{"compound": "amorphous In-Ga-Zn-O (In:Ga:Zn = 5:1:6)", "system": "In atom (bonded to 5 O; to 6 O without the defect; 2.49 Å from the defect) at an O vacancy holding one H (charge -1; as H on metal; the missing O was bonded to 2 In and 2 Zn; nearest metals In at 1.6 Å, In at 1.9 Å, In at 2.5 Å, Zn at 2.5 Å and Zn at 2.8 Å)", "method": "r2SCAN", "remark": "such values missed their lab check, which had only other elements; a learned potential made the glass; it may ionize in a larger cell; metals trap two of the electrons, and in HSE06 such forms are almost never as stable as charge +1; includes a lasting rearrangement of the glass; the sign means little, as η is near 1", "quadrupole coupling C_Q of ¹¹⁵In [MHz]": 134, "field-gradient asymmetry η": 0.94}